gas-phase dissociation InH(OtBu)⁻ → InH⁻ + OtBu by ωB97M-V//ωB97X-D3(BJ) (remark: not checked against measurements) -> dissociation energy at 0 K 3.50 eV
gaseous POI⁻, doublet, anion of: iodooxophosphorus by ωB97X-D3(BJ) -> harmonic wavenumber (mode 1 of 3 in ascending order) 155 cm-1, harmonic wavenumber (mode 2 of 3 in ascending order) 284 cm-1, harmonic wavenumber (mode 3 of 3 in ascending order) 1174 cm-1
gas-phase reaction MoCp(CO)2(NO) → MoCp(CO)(NO) + CO by PBE0-D3(BJ) (remark: this method missed its lab check; a ground state's spin is unsure) -> bond dissociation enthalpy at 298 K 228.6 kJ/mol, reaction entropy at 298 K and 1 bar 158 J/(mol K)
low-density a-InGaZnO4 (ρ = 5.53 g/cm³), O atom (bonded to 1 Ga and 2 Zn; 2.98 Å from the defect) at interstitial H (charge -1; as H on metal; nearest metals Zn at 1.7 Å, Zn at 1.7 Å, Ga at 3.3 Å, Zn at 3.5 Å and In at 3.7 Å) by HSE06 on r2SCAN geometries (remark: such values missed their lab check; a learned potential made the glass; usually not the lowest form at this charge) -> quadrupole coupling C_Q of ¹⁷O 4.85 MHz
gas-phase reaction NbI5 + NH3 → NbI4(NH2) + HI by ωB97M-V//PBE0-D3(BJ) (remark: not checked against measurements) -> reaction enthalpy at 298 K 16.2 kJ/mol, Gibbs energy of reaction at 298 K and 1 bar 14 kJ/mol, Gibbs energy of reaction at 500 K and 1 bar 11 kJ/mol, Gibbs energy of reaction at 700 K and 1 bar 8 kJ/mol
tetragonal pentamolybdenum trisilicide by RPBE (remark: not checked against measurements) -> product ρλ of resistivity and mean free path (constant mean free path, along a) 15.5 ×10⁻¹⁶ Ω m², product ρλ of resistivity and mean free path (constant mean free path, along c) 17.4 ×10⁻¹⁶ Ω m², product ρλ of resistivity and mean free path (constant mean free path, averaged over directions) 16.1 ×10⁻¹⁶ Ω m²
silicon carbide (#216), carbon recoil atom, primary knock-on atom with 4 bonds to Si, given 24.8 eV of kinetic energy roughly 3° from [110], 33° from head-on with a bonded neighbor, aimed 0.2 Å wide of the C atom 3.1 Å ahead, one 184-atom simulation at 0 K by r²SCAN (remark: not checked against measurements) -> potential energy over the perfect crystal's (at the trajectory's highest frame) 20.95 eV
extra copper atom in amorphous SiOₓ where x = 1.5, energetically preferred site of each cell, arithmetic mean over cells by HSE06 on r2SCAN geometries (remark: not checked against measurements; the glass is a bond-switching model) -> transition level above valence band (+1/0) 2.18 eV, transition level above valence band (0/-1) 2.55 eV
wurtzite beryllium oxide, Mg-for-Be substitution, N_defect = 1e20 cm^-3, charge state -2, free-carrier scattering omitted by HSE06 (partly with r2SCAN force constants) + T-matrix and Boltzmann transport (remark: the same calculation in r2SCAN missed its lab check on dopants that give free carriers; the defect's scattering is probably a little low) -> mean phonon-defect scattering rate from the force-constant change alone (3 THz) 110 ns⁻¹, mean phonon-defect scattering rate from the force-constant change alone (4 THz) 430 ns⁻¹, mean phonon-defect scattering rate from the force-constant change alone (6 THz) 110 ns⁻¹, mean phonon-defect scattering rate from the force-constant change alone (8 THz) 210 ns⁻¹, mean phonon-defect scattering rate from the force-constant change alone (12 THz) 230 ns⁻¹, mean phonon-defect scattering rate from the force-constant change alone (16 THz) 230 ns⁻¹
gaseous SiHF, name: fluorosilylene by binary-encounter-Bethe (BEB) theory on Hartree-Fock orbitals with an ωB97M-V threshold (remark: not checked against measurements) -> electron-impact ionization rate coefficient (Maxwellian electrons, kT = 2 eV) 2e-16 m³/s, electron-impact ionization rate coefficient (Maxwellian electrons, kT = 3 eV) 1.4e-15 m³/s, electron-impact ionization rate coefficient (Maxwellian electrons, kT = 5 eV) 7.6e-15 m³/s, electron-impact ionization rate coefficient (Maxwellian electrons, kT = 10 eV) 3.5e-14 m³/s
bare Mo(110) versus amorphous TiO2 with 4.1 OH per nm², initial uptake of MoO2Cl2 after the inhibitor (dimethylamino)trimethylsilane (100 Pa; a full layer wherever it stays), precursor at 10 Pa by transition-state theory on optB88-vdW//r2SCAN+rVV10 (no better than guessing on published processes) (remark: r2SCAN+rVV10 missed its lab check on sticking probabilities; first steps on ideal surfaces, not a film's selectivity; one patch of a glass that a learned potential made; this approach missed its lab check on selectivity; uptake on Mo(110) may be too high; uptake on TiO2 may be too low) -> log10 of the uptake rate on Mo(110) over that on TiO2 (250 °C) 12.9
clean Ru(0001) surface, reaction HfCp(NMe2)3 → C11H22HfN3* + H* (by C-H scission; HfCp(NMe2)3 = (cyclopentadienyl)tris(dimethylamido)hafnium) at a full inhibitor layer of (dimethylamino)trimethylsilane (bound by SiMe3(NMe2) → SiC5H14N* + ½ H2; 1.9 per nm²), A = 1.57 nm², P = 10 Pa by transition-state theory on r2SCAN+rVV10 (remark: not checked against measurements; an unconfirmed saddle; the inhibitors move aside, over an unknown barrier; with estimated vibrations) -> Arrhenius activation energy of the reaction from the adsorbed state (250 °C) 0.41 eV, log10 of the prefactor of the reaction from the adsorbed state in s⁻¹ (250 °C) 8.4, log10 of the rate constant of the reaction from the adsorbed state in s⁻¹ (250 °C) 4.4, log10 of the reverse rate constant in s⁻¹ (250 °C) 1.3, log10 of the reaction probability per collision (250 °C) -13.4